Simulation summary

1. MgGaAlO<sub>4</sub> (space group #74), +1% biaxial strain in the (001) plane: PBE calculated smallest direct gap 3.642 eV
2. GeSSe (space group #9), -1% uniaxial strain along [001]: PBE calculated smallest direct gap 2.027 eV